Simulation summary

tetragonal V2K3O6 (space group I4/mmm) | r²SCAN+U | largest atomic moment: 0.62 μB | magnetisation: 0.00 T | lead of parallel spins over the best other order: -54.9 meV per magnetic atom
trigonal Pd3Ge2O5 (space group P321) | DFT-r2SCAN | magnetic moment: 0.00 μB/atom
triclinic Nb5FeO14 (space group P1) | DFT-r2SCAN | volume: 13.7 Å³/atom
tetragonal Mo2Si (space group I4/mcm), (111)-oriented surface | DFT-r2SCAN | work function: 4.28 eV
hexagonal SnIrNi (space group P63/mmc) | DFT-r2SCAN | calculated band gap: 0.00 eV
TiGe2N4 (space group Fd-3m) | DFT-r2SCAN | formation energy: -0.45 eV/atom
YTi3N5 (space group Cmcm) | DFT-r2SCAN | formation energy: -1.77 eV/atom
triclinic Ag2Pd5Si3 (space group P-1) | DFT-r2SCAN | volume: 14.9 Å³/atom
monoclinic PtNi3Ta4B4 (space group Pm) | DFT-r2SCAN | volume: 11.3 Å³/atom
HgZn3Se4 (space group I-42m), (110) surface | r²SCAN+rVV10 | surface energy: 0.48 J/m2
monoclinic CBi2 (space group P2/m) | r²SCAN+rVV10 | magnetic moment: 0.00 μB/atom
triclinic SbI2Cl (space group P1) | r²SCAN+rVV10 | shear modulus: 5 GPa | Young's modulus: 12 GPa